Bi2 S3 Sb2 Se3 (space group Cm), arsenic substituting for selenium (AsSe) (site 1 of 3), on 1 of 9 sublattice sites
functional: vdW-DF-cx
remark: doubtful: it includes the strain energy of another functional's geometry
ΔE_sub: 1.33 eV

rock-salt NaF, silver substituting for sodium (AgNa), on 1 of 16 sublattice sites
functional: PET-OMat-S (machine-learned potential)
ΔE_sub: 3.64 eV

As1 Hg2 I1 (space group R3m), tellurium substituting for iodine (TeI), on 1 of 7 sublattice sites
functional: DFT-LDA
ΔE_sub: 0.23 eV

NaCl-type RbH, substitutional potassium on the rubidium site, 1 in every 27 substituted
functional: DFT (PBEsol)
remark: doubtful
ΔE_sub: -0.03 eV

Ni3Al2 (space group P4/mmm), Pd substituting for Ni (next to 4 Al and 10 Ni), 1 in 24
functional: r2SCAN meta-GGA
remark: doubtful: it includes the strain energy of another functional's geometry
ΔE_sub: -0.15 eV

Al1 C4 Nb6 Si1 (space group P-6m2), chlorine substituting for carbon (ClC) (site 2 of 2), on 1 of 16 sublattice sites
functional: r2SCAN meta-GGA
ΔE_sub: 2.78 eV

MoIrCuAl6 (space group Cm), Au substituting for Cu, 1 in 4
functional: PET-MAD-S 1.6 (machine-learned potential)
remark: doubtful: it relaxed to a cell whose proportions differ from the given one's by over 8%
ΔE_sub: -1.21 eV

Sn2Ge3 (space group Cm), As substituting for Ge (site 6 of 6), 1 in 18
functional: PET-OMat-S (machine-learned potential)
ΔE_sub: 0.04 eV

TaNbRu6 intermetallic (space group P4/mmm), iridium substituting for ruthenium (IrRu) (next to 8 Ru and 4 Ta), on 1 of 24 sublattice sites
functional: DFT (PBEsol)
ΔE_sub: -0.81 eV

InGaSc2N4 (space group P3m1), Si substituting for Ga, 1 in 4
functional: PET-OMAD-S (machine-learned potential)
ΔE_sub: -1.09 eV

Mo1 S3 Te1 Zr1 (space group P3m1), tantalum substituting for zirconium (TaZr), on 1 of 4 sublattice sites
functional: DFT (PBE)
remark: doubtful: it includes the strain energy of another functional's geometry
ΔE_sub: 1.12 eV

HgP4 (mercury phosphide) (space group P2_1/c), sulfur substituting for phosphorus (SP) (next to 2 P), on 1 of 24 sublattice sites
functional: DFT (PBEsol)
remark: doubtful: it relaxed to a cell whose proportions differ from the given one's by over 8%
ΔE_sub: 0.46 eV